Computed values

formula	symmetry	functional	result
In2GaP3	R3	SCAN	average electron effective mass 0.10 m_0
Ir5InAl4	P4/mmm	DFT (LDA)	DOS within ~0.2 eV of E_F 0.243 states/eV per atom